hexagonal HfTiB4 (P6/mmm), +1.2% axial strain in the [0001] direction by r2SCAN meta-GGA (remark: without LO-TO splitting) -> top optical phonon 870 cm-1